Calculated properties

crystal & space group & case & method & work function [eV] \\
\hline
tetragonal cesium superoxide(100) & - & 6.7 Å film & GGA-PBE & 3.67 \\
strontium palladium germanide SrPd2Ge2 & #139 & (100)-oriented surface, 8.7 Å film & GGA-PBEsol & 3.89 \\